compound; symmetry; system; method; remark; result
Cu4Te4Ti; #121; -; HSE; -; median energy of the optical transitions 3.884 eV
B2FeInO6; #148; zinc substituting for indium (Zn(In)), 1 out of 4; r2SCAN+rVV10; not the ground state; substitution energy 2.44 eV
CaMg2Zn9; #12; neutral antisite calcium on the magnesium sublattice (Ca(Mg)), pure-element reservoirs, 36-atom supercell; HSE; doubtful: it includes the strain energy of another functional's geometry; formation energy 0.03 eV
Rh2NiSn; Fm-3m; (110) surface, 4.3 Å film; HSE12; doubtful: it includes the strain energy of another functional's geometry; surface energy 1.23 J/m2
ε-molybdenum trioxide; -; yttrium substituting for molybdenum (Y(Mo)), 1 out of 8; rVV10; -; substitution energy 2.06 eV
beta-aluminum titanate; -; chromium substituting for aluminum (Cr(Al)), doped with 25% chromium; HSE; -; "calculated widest gap near the Fermi level 3.055 eV; calculated gap between filled and empty levels 3.055 eV; net spin moment of the cell 3 μB; largest spin moment on one atom 2.519 μB"
BaMg2Ge2; -; (100) film, about 9 Å thick, with Cd for the outermost Mg; HSE; doubtful: this k-mesh is coarse for a metal; work function 3.26 eV
Ni5SiSe2; I4/mmm; sheet, 3 layers; r²SCAN; -; density of states within about 0.2 eV of the Fermi level 0.542 states/eV per atom